Calculated properties

PW91+SOC predicts that BiTi₃ (space group P6₃/mmc) has a DOS near E_F (about ±0.2 eV) of 1.584 states/eV per atom. RPBE predicts that ReFeS₄ (space group P2/m) (remark: doubtful: it includes the strain energy of another functional's geometry) has an E_f of -0.21 eV atom⁻¹. HSE gives HgCd₂Se₃ (space group I4̄m2) a theoretical minimum direct band gap of 0.943 eV. GGA-PBE predicts that ZrHfSiGeO₈ (space group I4̄m2) (+2.4% isotropic strain within the (001) plane) has a directionally averaged hole effective mass (harmonic mean) of 2.515 m_e, an E(ε) − E(0) of 12.59 meV per atom and a mean in-plane normal stress in the tension-positive convention of 7.062 GPa. GGA-PBEsol gives NiPtSmSi₂ (space group I4mm) a mass density of 9.335 g/cm3, an average distance from each atom to its closest neighbor of 2.485 Å, an a-axis length of 4.110 Å, a c lattice constant of 9.697 Å and a ⟨d_NN⟩ (Sm site, 18-fold coordination) of 3.220 Å. DFT-LDA predicts that GaAl3O6 (space group Pm) (remark: doubtful: it includes the strain energy of another functional's geometry) has an E_f of -2.92 eV atom⁻¹. PET-OMat-S (machine-learned potential) gives MnCdTe₂ (space group P3̄m1) a cell volume per atom of 26.8 Å^3/atom. GGA-PBEsol predicts that Ti₂CN (space group R3̄m) (uniaxial [0001] strain of +1.6%) has a cell volume per atom of 9.7 Å^3/atom. GGA-PBEsol predicts that Pd₂BC₂ (space group I4/mmm) has a DOS near E_F (about ±0.2 eV) of 0.368 states/eV per atom. WC predicts that Mg2GeSiO6 (space group Cc) has a directionally averaged hole effective mass (harmonic mean) of 2.296 m_e. GGA-PBE predicts that Sr2CaO3 (space group P-3m1) (-1.2% biaxial strain in the (0001) plane) has an a-axis length of 3.551 Å, a c lattice constant of 8.881 Å, a mass density of 4.507 g/cm3, an average distance from each atom to its closest neighbor of 2.514 Å, a shortest Ca–X distance (X in the first shell) of 2.467 Å and a maximum distance from Ca to its first-shell neighbors of 2.467 Å. SevenNet-0 (machine-learned potential) gives PbZnAg₂S₄ (space group I4̄2m) a Voigt–Reuss–Hill shear modulus of 6.95 GPa, an E_VRH of 20.03 GPa, a C11 of 62.75 GPa, a C12 of 54.72 GPa, a C13 of 53.65 GPa and a C33 of 61.59 GPa.